Calculations on ScAlRh2 (space group P4/mmm, no. 123) with DFT (LDA) (remark: doubtful: the cell and its end members may not have kept one structure) yield an energy of mixing from ScRh3 and ScAl3 in the Pm-3m structure of -519.5 meV/atom.